DFT results

| Compound | Space group | System | Method | Remark | Result |
|---|---|---|---|---|---|
| rhombohedral Cl3 Ge1 | R3̄ | - | r2SCAN+D3(BJ) | - | cell volume per atom 30 Å³/atom |
| RuPtP | F-43m | -1% biaxial strain in the (110) plane | rev-vdW-DF2 | - | theoretical electronic band gap 0.0 eV |
| hexagonal tungsten telluride | P6̄m2 | - | r2SCAN+rVV10 | - | cell volume per atom 26 Å³/atom |
| TlRbSn2O3 | R-3m | - | HSE06+BSE | - | median optical transition energy 3.409 eV |
| rhombohedral Ge1 Mn1 Te3 | R3̄ | spins alternating (10-10) planes | rev-vdW-DF2 | - | net spin moment 0.0 Bohr magnetons per atom |
| tetragonal Hf9 Ni11 | I4/m | at 4 GPa | r²SCAN | - | cell volume per atom 15 Å³/atom |
| tetragonal Al3 Co1 Cu8 Ti4 | P4/mmm | +0.8% biaxial strain in the (001) plane | GGA-PBEsol | - | a-axis lattice constant 2.897 Å; c-axis length 25.10 Å; crystal density 6.618 g/cc; average nearest-neighbour interatomic distance 2.542 Å; d_min(Ti–first shell) 2.612 Å; d_max from Ti to its first coordination shell 3.208 Å |
| trigonal Al3 As8 Ga3 In2 | P3m1 | P3m1 order with 20% unlike pairs | HSE | - | theoretical electronic band gap 1.1 eV |
| TaP | Cmcm | +2% biaxial strain in the (001) plane | WC | - | density of states within about 0.2 eV of the Fermi energy 0.402 states/eV per atom; average v_F 5.149 10⁵ m/s |
| orthorhombic Ti1 W1 | Cmmm | - | DFT-LDA | doubtful: it includes the strain energy of another functional's geometry | total energy with respect to the Fd3̄m-ordered phase 15.84 meV/atom |
| tetragonal Cr3 Ni2 | P4/mmm | - | r²SCAN | doubtful | lowest Γ-point phonon frequency excluding acoustic modes (imaginary reported as negative) 88.65 cm^-1 |
| cubic K1 Rb1 Te1 Zn1 | F4̄3m | on the lattice of RbKHgTe | RS-DDH | - | theoretical minimum direct band gap 2.468 eV |
| orthorhombic Co6 Fe5 Ga1 | Cmmm | - | vdW-DF-cx | doubtful: it includes the strain energy of another functional's geometry | heat of formation -0.1 eV/atom |
| cubic Au4 Pt1 Y1 | F4̄3m | - | rSCAN | doubtful: it includes the strain energy of another functional's geometry | heat of formation -0.4 eV/atom |
| monoclinic C₂H₆Zn | P2₁/c | at 2 GPa | rMGGAC | - | electron effective mass 0.94 mₑ |
| tetragonal Li3 Mg1 | I4/mmm | - | GGA-PBEsol | - | heat of formation 0.0 eV/atom |
| Nb2WReTe8 | Pmm2 | - | N12 | - | density of states within about 0.4 eV of the Fermi energy 0.578 states/eV per atom |
| In3Ga4P6As | Cm | -2.25% biaxial strain in the (100) plane | GGA-PBEsol | - | theoretical minimum direct band gap 0.974 eV |
| tetragonal Mn1 Pt5 | P4/mmm | - | GGA-PBEsol | not the ground state | heat of formation -0.1 eV/atom |
| orthorhombic Pb2 Se1 Te4 Zn3 | Immm | - | r²SCAN | - | cell volume per atom 27 Å³/atom |
| hexagonal Ge1 Ru3 Si2 Ta3 | P6̄2m | - | GGA-PBEsol | - | heat of formation -0.6 eV/atom |
| tetragonal In1 Pd6 V1 | P4/mmm | - | HSE | - | theoretical electronic band gap 0.0 eV |
| tetragonal Co1 Fe3 Ni12 | P4/mmm | - | r²SCAN | - | heat of formation -0.1 eV/atom |
| trigonal Fe1 H6 Li1 Na2 | P3̄m1 | spins parallel | PBEsol+SOC | - | net spin moment 0.1 Bohr magnetons per atom |